Calculated properties

crystal; symmetry; system; theory; remark; result
Ru(0001) surface with a (2×2) overlayer of O in hcp hollows at 0.25 ML coverage; -; gain peak (mostly the antisymmetric C-H stretch of CH3 bonded to C) in the infrared difference spectrum (after less before, reacting groups only, field normal to the surface, 20 cm-1 line width) of the step ZnEt2 → ZnEt* + Et*, cell area 1.0 nm²; r2SCAN+rVV10; "such values missed their lab check in r2SCAN+rVV10; the product may have lower forms"; harmonic wavenumber 3049 cm-1
the reactant complex of the gas-phase insertion MoHCp(CO)3 + SiCl2 → Mo(SiHCl2)Cp(CO)3; -; singlet; ωB97X-D3(BJ); -; "entropy at 298 K and 1 bar relative to the separated reactants -170.8 J/(mol K); total Hirshfeld charge on the first reactant's atoms 0.19 e"
hydroxylated m-HfO2(-111) slab with 2.3 singly coordinated and 2.3 bridge-bonded OH groups per nm² of surface; -; "surface O atom (bonded to 3 Hf, and to Ge of the adsorbate; 1.4 Å below the adsorbate-free surface's top heavy atom) beside reacted GeCl4 (split into Cl3Ge (on Hf and O) and Cl (on Hf)), adsorbed at a surface density of 0.76 × 10¹⁴ per cm²"; HSE06 ΔSCF on r2SCAN+rVV10 geometries; "its lab check passed, but had no case like this; other products may be lower"; "core-level O 1s binding energy (from the vacuum level of the adsorbate-free surface, calibrated to one measured line) 535.74 eV; core-level O 1s binding-energy shift (relative to the substrate's own line) 0.54 eV"
reactant complex (RC) for the ligand-exchange reaction ZrH3Cl + BH3 → ZrH4 + BH2Cl in the gas phase; -; S = 0; r2SCAN-D4//ωB97X-D3(BJ); not checked against measurements; enthalpy at 298 K relative to the separated reactants -259.0 kJ/mol
β-Si3N4(0001) with 6.0 NH2 and 6.0 NH per nm²; -; "band of the wag of NH2 bonded to Ru and Si (mixed with the twist of NH2 bonded to Ru and Si; one mode per cell) at the reacting site after the step Ru(chd)(CO)3 → Ru(chd)(CO)2* + CO (chd = 1,3-cyclohexadiene), 1.5 nm² cell"; r2SCAN+rVV10; "not checked against measurements; the product may have lower forms"; infrared intensity (per cell, field normal to the surface) 60 km/mol
initial intermediate in aqueous-phase Si–O bond breaking by H3PO4 in the Si(OH)2F–OSi(OH)3 cluster model of SiO2; -; "4 further explicit waters, etchant at 1 mol/L, associative path; at this point: adduct"; ωB97M-V/SMD//B3LYP-D4; -; "Si-O Wiberg bond order (bond to the leaving group) 0.68; intrinsic atomic orbital charge on the central Si 1.93 e; intrinsic atomic orbital charge on the leaving O -1.03 e"
reaction SiH3N(CH3)2* → N(CH3)2* + SiH3* on Si-terminated MnP-type RhSi(011) (axes b < a < c) precovered with 3.8 CH2CHCH2 per nm²; -; surface cell area 1.58 nm²; harmonic transition-state theory on rev-vdW-DF2; "this method missed its lab check on clean surfaces' barriers; the layer rearranges into a higher form than its reference, and a lower one may exist; an adsorbed state may be short-lived; it may split as it lands; the layer has a lower arrangement that the search missed; only an estimate, as no saddle converged; may be too fast, as any rise to the separated fragments isn't counted"; "log10 of the forward rate constant in s⁻¹ (200 °C) 12.1; log10 of the forward rate constant in s⁻¹ (300 °C) 12.2; log10 of the forward rate constant in s⁻¹ (400 °C) 12.3"
dissociation of SiH2F2* into SiHF2* and H* on the Si-terminated HfSi(210) surface (lattice parameters b < c < a); -; -; harmonic transition-state theory on RPBE//rev-vdW-DF2; -; "log10 of the forward rate constant in s⁻¹ (200 °C) 10.0; log10 of the forward rate constant in s⁻¹ (300 °C) 10.7; log10 of the forward rate constant in s⁻¹ (400 °C) 11.2; log10 of the backward rate constant in s⁻¹ (300 °C, per site at unit coverages) 13.1; log10 of the reaction probability per collision from the gas (300 °C) -0.7"
amorphous In-Zn mixed oxide with a molar In-to-Zn ratio of 1:3; -; O atom (neighbours Zn at 2.04 Å (which has 4 O), Zn at 2.12 Å (5 O), In at 2.14 Å (6 O), In at 2.17 Å (5 O)), pristine structure from quench run 5, 1 eV line broadening, absolute energy scale set by the measured peak of ZnO; r2SCAN with a full core hole; "not checked against measurements; a learned potential made the glass"; "peak cross-section of the O K-edge absorption (1st of 2 peaks) 1.07 Mb; peak cross-section of the O K-edge absorption (2nd of 2 peaks) 0.82 Mb"
AlN (aluminum nitride); -; defect pair of a N self-interstitial and an Y atom occupying an Al lattice site, most stable geometry for each charge state; HSE06; not checked against measurements; "relaxation volume (charge 0) 21.6 Å³; slope of the formation energy with tensile biaxial strain in the (001) plane (charge 0) -609 meV/%; slope of the formation energy with tensile strain under uniaxial stress along [100] (charge 0, minimum over orientations) -227 meV/%; slope of the formation energy with tensile strain under uniaxial stress along [100] (charge 0, maximum over orientations) -211 meV/%"
bare cubic TaN(100), distorted; -; "surface Ta atom (bonded to 5 N, and to Cl of the adsorbate; 0.7 Å below the adsorbate-free surface's top heavy atom; one of 2 alike) beside intact adsorbed MoCl5, coverage 0.65 per nm²"; RPBE ΔSCF on r2SCAN+rVV10 geometries; "its lab check passed, but had no case like this; the thin slab distorts; the surface is metastable, as it has a lower form; may be in another magnetic state; the slab is probably too thin, so it may be 0.4 eV off"; core-level Ta 4f7/2 binding-energy shift (relative to the substrate's own line) -0.01 eV
a rearranged form of amorphous Al2O3 with OH, after replacing 0.9 OH per nm² by Cl; -; 1.11 nm² cell; r2SCAN+rVV10; "a rebuilt layer, which a real surface needn't reach; one patch of a glass that a learned potential made"; number of broken back bonds in the cell 1
gaseous TeCl(NEt2); -; name: chloro(diethylamido)tellurium; G0W0@ωB97X-D3(BJ)//ωB97X-D3(BJ); not checked against measurements; "binding energy of occupied level 8 (counted from the highest, with levels of like energy grouped) 13.0 eV; binding energy of occupied level 9 (counted from the highest, with levels of like energy grouped) 13.4 eV; binding energy of occupied level 10 (counted from the highest, with levels of like energy grouped) 13.9 eV; binding energy of occupied level 11 (counted from the highest, with levels of like energy grouped) 14.6 eV; binding energy of occupied level 12 (counted from the highest, with levels of like energy grouped) 15.9 eV; binding energy of occupied level 13 (counted from the highest, with levels of like energy grouped) 16.3 eV"
solid Zr(C11H23N2)(C5Me5)Cl2 (C11H23N2 has SMILES CCN=C([N-]C(C)(C)C)C(C)(C)C); -; ordered model of a disordered molecular solid, P21/c symmetry, primitive-cell Z = 8; rev-vdW-DF2; -; "mean Zr-Cl bond length 2.449 Å; mean Zr-N bond length 2.225 Å; mean Zr-C bond length 2.554 Å; shortest intermolecular Cl-H contact 2.60 Å; shortest intermolecular C-H contact 2.57 Å; shortest intermolecular H-H contact 2.18 Å"
Ge(111), H-capped at every top Ge atom, with Br in place of 7.2 H per nm²; -; 1.25 nm² surface cell; r2SCAN+rVV10; -; "mean Bader charge before the modification (surface Ge bonded to 1 Br of the added atoms) 0.31 e; mean Bader charge after the modification (surface Ge bonded to 1 Br of the added atoms) 0.42 e; mean length of the intact back bonds to Ge before the modification (surface Ge bonded to 1 Br of the added atoms) 2.438 Å; mean length of the intact back bonds to Ge after the modification (surface Ge bonded to 1 Br of the added atoms) 2.437 Å"
monoclinic ZrO2; -; defect pair of a Nb atom occupying a Zr lattice site and a Mg atom occupying a Zr lattice site, charge -2, spin 1/2, about C1 symmetry, nucleus: O with 1 Zr at 1.98 Å, 1 Nb at 1.99 Å and 1 Mg at 2.16 Å, 1.99 Å from the atom with the most spin; DD-PBE0 on HSE06 geometries; -; "isotropic ¹⁷O hyperfine coupling a 3.98 MHz; axial ¹⁷O hyperfine coupling b (A∥ = a + 2b) -3.94 MHz; net spin on the atom (in its Voronoi cell) 0.034 electrons"
Si(110):H (1 H per top Si); -; etch step (*Si)(*SiH)2Si• + SF4(g) → (*Si)(*SiH)2SiF + SF3(g) (the dangling bond taking F from SF4), 1.25 nm² surface cell; HSE06-D3(BJ)//r2SCAN+rVV10; "this method missed its lab check on barriers; its electronic state is in doubt; semilocal DFT tends to lower or remove radicals' barriers"; reverse barrier (from the adsorbed products) 1.99 eV
clean InAs(001)-β2(2×4); -; reaction H2O(g) → OH* + H* (dissociative adsorption) at the two atoms of one dimer (bare As and bare As), the dimer is a top one, 2.96 nm² cell; transition-state theory on rev-vdW-DF2//r2SCAN+rVV10; "r2SCAN+rVV10 missed its lab check on barriers; a higher saddle may lie on the way; the adsorbed state is at another site"; "log10 of the rate constant of crossing the barrier in s⁻¹ (from the adsorbed state, 400 °C) -3.2; log10 of the rate constant of crossing the barrier in s⁻¹ (from the adsorbed state, 550 °C) -0.2; log10 of the rate constant of crossing the barrier in s⁻¹ (from the adsorbed state, 700 °C) 1.9"
Si- and Ce-codoped o-ZrO2 (Pca2₁), Si at 3.12% and Ce at 3.12% of the cation sublattice; -; fully relaxed, single Zr30SiCeO64 SQS; PBEsol; not checked against measurements; "lattice constant a 5.271 Å; lattice constant b 5.048 Å; lattice constant c 5.073 Å"
amorphous In-Ga-Zn oxide (In:Ga:Zn = 1:3:6); -; "O atom (bonded to 4 Zn; 3.07 Å from the defect) at an O vacancy with one H 4.2 Å away (charge -1; as H on metal; the missing O was bonded to 1 Ga and 3 Zn; the metals nearest to the vacant site are Zn at 1.4 Å, Zn at 1.4 Å, Zn at 1.6 Å, Zn at 3.4 Å and Zn at 3.4 Å)"; r2SCAN; "such values missed their lab check; a learned potential made the glass; metals trap two of the electrons, and in HSE06 such forms are almost never as stable as charge +1; the sign means little, as η is near 1"; "quadrupole coupling C_Q of ¹⁷O 2.15 MHz; field-gradient asymmetry η 0.93"
zircon (ZrSiO4); -; defect pair of a La atom occupying a Zr lattice site and a F atom occupying an O lattice site, most stable geometry for each charge state; HSEsol; not checked against measurements; "relaxation volume (charge +1, Fermi level at the valence band top) 17.3 Å³; relaxation volume (charge +1, Fermi level at the conduction band bottom) 21.4 Å³"
NiGe; Pnma; MnP-type structure, axes b < a < c, in shear on (010) along [100], other stresses relaxed; RPBE; -; "true shear stress (at 1.4% shear strain) 1.35 GPa; true shear stress (at 3.5% shear strain) 3.33 GPa; true shear stress (at 7% shear strain) 6.38 GPa; true shear stress (at 10.5% shear strain) 8.89 GPa; true shear stress (at 14% shear strain) 10.7 GPa; true shear stress (at 15.8% shear strain) 11.2 GPa"
HfZrO4; Pc; Mg on Hf's site next to Y on Hf's site, polar orthorhombic phase, Hf and Zr in alternate (001) planes, charge 0, spin 1/2, about C1 symmetry, nucleus: Mg with 6 O at 1.98 to 2.32 Å, part of the defect, 3.04 Å from the atom with the most spin; r2SCAN on HSE06 geometries; a lower, rearranged state exists; "quadrupole coupling eQVzz/h of ²⁵Mg 9.52 MHz; net spin on the atom (in its Voronoi cell) 0.000 electrons"
SiH3SiH2SiH2 adsorbed on Si-terminated TaSi2(10-12) precovered with 17.7 Ta per nm²; -; 1.53 nm² cell; rev-vdW-DF2; "a bond is so stretched that an adsorbate may be little more than its pieces; an adsorbed state may be short-lived; the layer has a lower arrangement that the search missed"; "shortest bond from adsorbate Si to surface Ta 2.59 Å; shortest bond from adsorbate H to surface Ta 1.95 Å; longest Si-H bond length within the adsorbate 1.80 Å; longest Si-Si bond length within the adsorbate 2.38 Å"
ZrSi2 (zirconium silicide); Cmcm, No. 63; one P atom captured by the Zr monovacancy, P surrounded by 2 Si and 5 Zr, one Si transferred from the Si to the Zr sublattice, including the cost of creating the vacancy, P from PH3 decomposition with H2 evolution, removed Zr relative to the pure element; r2SCAN+rVV10 on rescaled r2SCAN geometries; not checked against measurements; "solution energy (without zero-point energy) 4.08 eV; solution energy (with zero-point energy from r2SCAN) 3.89 eV"
6-layer WSe2 stacked AbA BcB AbA BcB CaC AbA from bottom to top; -; site order: bottom to top, uppercase = anion; HSE06 on r2SCAN+rVV10 geometries; not checked against measurements; "share of the valence band maximum on layer 6 from the bottom 12 %; conduction band minimum relative to the vacuum above (at 0.56 of the way from Γ to K) -3.709 eV; share of the conduction band minimum on layer 1 from the bottom 9 %; share of the conduction band minimum on layer 2 from the bottom 22 %; share of the conduction band minimum on layer 3 from the bottom 36 %; share of the conduction band minimum on layer 4 from the bottom 23 %"
α-cristobalite SiO2(101) slab bearing 4.9 single silanols (≡Si-OH) per square nanometer of surface; -; "band of the O-H stretch of OH bonded to Hf (the 2nd highest in wavenumber of 3 such; one mode per cell) at the reacting site before the step Hf-O-H* + Hf(NMe2)4 → Hf-O-Hf(NMe2)3* + HNMe2 (earlier: HfCl4 binds at O-H and loses Cl as HCl, then H2O replaces the grafted group's Cl with OH, releasing HCl (three times)), cell area 1.6 nm²"; rev-vdW-DF2; -; mean length of the stretching bonds 0.969 Å
[Bi(H3SiO4)2(H2O)3]+ in water; -; "roughly square pyramidal, singlet, ligand bound by 2 O, protonated at O ×6; ligand, in any protonation state: silicate"; ωB97M-V/SMD//B3LYP-D4 with 12 explicit outer waters; a structure keeps a stray imaginary mode; total intrinsic atomic orbital charge on the outer waters 0.50 e
single Al adatom at a close-packed step of Ag(100); -; -; transition-state theory on r2SCAN+rVV10; this method missed its lab check on barriers; "rate per path of hopping along the step's foot (25 °C) 490000 s⁻¹; rate per path of hopping along the step's foot (100 °C) 1.3e+07 s⁻¹; rate per path of hopping along the step's foot (250 °C) 5.3e+08 s⁻¹; rate per path of hopping along the step's foot (400 °C) 4.2e+09 s⁻¹"
amorphous Ga-Zn mixed oxide with a molar Ga-to-Zn ratio of 5:1; -; "O atom (bonded to 2 Ga and 1 Zn; 2.75 Å from the defect) at an O vacancy holding two H (charge 0; as two H on metals; the missing O was bonded to 3 Ga; nearest metals Ga at 1.7 Å, Ga at 1.9 Å, Ga at 2.0 Å, Ga at 3.2 Å and Zn at 3.2 Å)"; HSE06 on r2SCAN geometries; "such values missed their lab check; a learned potential made the glass; includes a lasting rearrangement of the glass"; quadrupole coupling C_Q of ¹⁷O -5.62 MHz
the reaction Si2Cl6* → SiCl2SiCl3* + Cl* on Si-terminated PtSi(011) (axes b < a < c) precovered with 3.8 CH2CHCH2 per nm²; -; 1.58 nm² cell; r2SCAN+rVV10//rev-vdW-DF2; "the same calculation in rev-vdW-DF2 missed its lab check on clean surfaces' barriers; the barrier may be too high, as the path starts above the reactants' lowest state; the barrier may be too low, as DFT didn't follow the whole path"; "activation barrier from the adsorbed reactant 1.48 eV; energy of the transition state relative to the gas-phase reactant 0.82 eV"
4H-SiC; -; vanadium atom occupying a Si lattice site, 4H polytype, charge -1, spin 1, on the quasi-cubic site of Si, about C3v symmetry, nucleus: Si with 4 C at 1.85 to 1.91 Å, 3.05 Å from the atom with the most spin, mean of 3 alike; PBEsol on HSE06 geometries; -; net spin on the atom (in its Voronoi cell) 0.012 electrons